First-principles data

Crystal  Space group  Case  Method  Remark  Result
Ti4Nb3Pt2  P-3m1  (10-10) surface, 7.7 Å film  AM05  -  density of states N(E) averaged over approximately EF ± 0.2 eV 0.975 states/eV per atom
NiSiP2  P3m1  (11-20) surface, 5.2 Å film  r²SCAN+rVV10  -  density of states N(E) averaged over approximately EF ± 0.2 eV 0.310 states/eV per atom
FeCoNi  -  (001) slab, slab thickness of about 11 Å, indexed in the ordered cell, Fe atoms nearest the surface replaced with Cu  HISS  doubtful: the cells may be in different spin or electronic states, so their differences needn't come from the stated change  density of states N(E) averaged over approximately EF ± 0.2 eV 0.232 states/eV per atom; spin polarization near the Fermi level -19.50 %
Y3PSe2  P-3m1  (11-20) surface, 8.0 Å film  r²SCAN+D3(BJ)  -  density of states N(E) averaged over approximately EF ± 0.2 eV 0.539 states/eV per atom